DFT results

crystal & symmetry & case & observed & functional & remark & result \\
\hline
Pb5SnS4Se2 (10-10) surface & P-3m1, no. 164 & 10.9 Å thick & - & MS2 & - & calculated electronic band gap 0.82 eV \\
Ta4W (100) surface & I4/m, no. 87 & 3.6 Å thick & - & DFT-r2SCAN & - & mean nearest-neighbour distance 2.655 Å; film thickness t from the outermost nuclear positions 2.192 Å; closest atom–atom distance 2.610 Å \\
NiAs-type SnCu & - & Ga_Cu, substituted fraction x = 1/16 & - & r2SCAN+SOC & doubtful & N(E) within ~0.4 eV of EF 0.316 states/eV per atom \\
VPt4 (101) surface & I4/m, no. 87 & 9.8 Å thick & - & DFT-PBEsol & - & WF 5.21 eV \\
Ti4Co3Pd & R-3m, no. 166 & neutral Co_Pd, supercell of 32 atoms & - & TM & - & N(E) within ~0.4 eV of EF 0.985 states/eV per atom; electron spin polarization in an energy window around EF 28.48 %; net spin magnetization integrated over the cell 11.87 μB; maximum local spin moment 1.262 μB \\
HfZr5P6 & C2/m, no. 12 & W_Zr (site 3 of 3), substituted fraction x = 1/15 & - & DFT-HSE06 & - & N(E) within ~0.4 eV of EF 0.419 states/eV per atom \\
Pb2CdSSe2 & I4mm, no. 107 & neutral V_S, 30-atom simulation cell, with respect to the elemental phases & - & r2SCAN+SOC & doubtful: it includes the strain energy of another functional's geometry & ΔEf 2.28 eV \\
CoPd3Zr2Si4 & C222, no. 21 & - & - & DFT-r2SCAN & - & E_form -0.79 eV/atom \\
KSr2RuO5 & Immm, no. 71 & - & - & DFT-r2SCAN & not the ground state & lattice parameter a 3.927 Å; lattice constant b 6.125 Å; c lattice constant 11.36 Å; crystallographic density Dx 4.804 g/cc; mean nearest-neighbour distance 2.188 Å; closest atom–atom distance 1.963 Å \\
alpha-quartz germanium dioxide & - & - & formation enthalpy = -555 kJ/mol, or -1.92 eV/atom (β, trigonal) & DFT-HSE06 & - & E_form -1.74 eV/atom \\
delafossite copper aluminum oxide & R-3m, no. 166 & In_Cu, substituted fraction x = 1/7 & - & DFT-r2SCAN & - & lattice parameter a 2.852 Å; c lattice constant 17.40 Å; average nearest-neighbor distance at the 2-coordinate dopant site 2.195 Å; relative change in mean atomic volume 3.202 % \\
MnFe4Ni5 (110) surface & P4/m, no. 83 & 3.9 Å thick & - & PBEsol+DMFT & - & largest persistent d-electron local moment in the paramagnet 3.450 μB; largest instantaneous d-electron local moment 3.619 μB \\
Gd3CoAlS7 & P63, no. 173 & - & - & DFT-PBEsol & - & lattice parameter a 9.454 Å; c lattice constant 6.076 Å \\
Ta5Mo & C2/m & (100) surface, 19.6 Å film & - & DFT-HSE06 & - & WF 3.76 eV \\
Zr3NbCu2 & P4/mmm & W substituting for Nb, 1 in 4 & - & SG4 & - & substitution energy E_sub 0.02 eV \\
Hf2Au3Cu & - & slab cut parallel to the (110) plane, ≈7-Å-thick layer & - & DFT-PBEsol & - & N(E) within ~0.2 eV of EF 0.514 states/eV per atom \\
Hf2Se3 & P-31c, no. 163 & neutral V_Hf (site 2 of 3), supercell of 40 atoms & - & vdW-DF2 & - & N(E) within ~0.4 eV of EF 0.485 states/eV per atom \\
Ti2AlC MAX phase & P63/mmc & - & - & PBEsol+DMFT & - & largest persistent d-electron local moment in the paramagnet 0.068 μB; largest instantaneous d-electron local moment 1.553 μB \\
NiCuAl (110) surface & I4mm, no. 107 & 4.1 Å thick & - & DFT-PBEsol & - & calculated electronic band gap 0.00 eV \\
Nb4Pt5Sn5 & P1 & Ni substituting for Pt (7-fold site), 1 in 10 & - & r2SCAN+rVV10 & doubtful: it includes the strain energy of another functional's geometry & substitution energy E_sub 0.90 eV \\
CrPd3Cu3 & P63/m & - & - & PBEsol+DMFT & not the ground state & largest persistent d-electron local moment in the paramagnet 4.124 μB; largest instantaneous d-electron local moment 4.239 μB \\
Zr4CuP & P4/mcc, no. 124 & neutral V_Cu, supercell of 24 atoms & - & DFT (LDA) & - & N(E) within ~0.4 eV of EF 0.944 states/eV per atom \\
IrRh2Ni2Al5 & R3m & (11-20) surface, 8.3 Å film & - & DFT (LDA) & - & calculated electronic band gap 0.00 eV \\
Pb6CdSnS8 & P2/m, no. 10 & neutral Sn_S (next to 1 Cd and 5 Pb), 32-atom simulation cell, with respect to the elemental phases & - & MACE-MPA-0 (machine-learned potential) & - & ΔEf 2.25 eV \\
Rb2Te5 & C2/m & (001) surface, 10.2 Å film & - & DFT (LDA) & - & E_vac − E_CBM 2.95 eV \\
K2SrSnCl6 & R3 & Na substituting for K (site 2 of 2), 1 in 6 & - & DFT-HSE06 & - & calculated largest Eg near the Fermi energy 4.704 eV; calculated occupied-unoccupied gap 4.704 eV \\
CdHg2Zn2Se5 & R3m & (11-20) surface, 8.4 Å film & - & SOGGA & - & calculated lowest direct band-gap energy E_dir 1.075 eV \\
platinum (111) surface & - & 9.0 Å thick & Pt (Fm-3m): mean surface energy = 2.28 J/m² (at the melting point) & DFT-PBEsol & - & E_surf 1.85 J m⁻² \\
Hf5ZrRuS & P1, no. 1 & - & - & PET-OMat-S (machine-learned potential) & - & bulk modulus B 121 GPa \\
FeCo3Ni3 & P63/m, no. 176 & - & - & MACE-MPA-0 (machine-learned potential) & without LO-TO splitting & top zone-centre optical mode 267 cm^-1 \\
Fr2AsOF5 & I4mm & - & - & DFT-HSE06 & - & average electron effective mass 0.56 m_e \\
Zr4WZn3 (110) surface & P4/mmm, no. 123 & 4.7 Å thick & - & HSEsol & - & N(E) within ~0.2 eV of EF 0.717 states/eV per atom \\